Simulation summary

[rev-vdW-DF2] the reaction SiFCH3* → CH3* + SiF* on Si-terminated HfSi(210) (axes b < c < a): C-Si distance in the transition state (breaking bond) = 3.09 Å, magnitude of the transition state's imaginary frequency (rigid slab) = 35 cm-1, net Bader charge on the adsorbate in the transition state = -0.71 e, zero-point correction to the forward barrier = -0.07 eV
[rev-vdW-DF2] SiF₃CH₃* → CH₃* + SiF₃* on Si-terminated Mo₅Si₃(110): C-Si distance in the transition state (breaking bond) = 2.14 Å, magnitude of the transition state's imaginary frequency (rigid slab) = 204 cm-1, net Bader charge on the adsorbate in the transition state = -0.46 e, zero-point correction to the forward barrier = -0.04 eV